{"compound": "W4MnSi2", "space_group": "C2/m", "method": "r2SCAN meta-GGA", "net magnetic moment μ [μB per atom]": 0.00}
{"compound": "AuInS2", "space_group": "Iba2", "method": "r2SCAN+rVV10", "net magnetic moment μ [μB per atom]": 0.00}